r²SCAN+rVV10 predicts that a rutile-type SnO2(110) slab with 3.1 HCl per nm² adsorbed on its originally bare surface (periodic surface cell, 1.29 nm² in area) (remark: from a provisional projection; sensitive to the slab's thickness) has an ICOHP_avg,before of retained O–Sn back bonds for surface O that ends up bonded to 1 added H of -6.07 eV and a mean ICOHP of remaining oxygen–tin back bonds after the modification at surface O attached to 1 added H of -4.17 eV.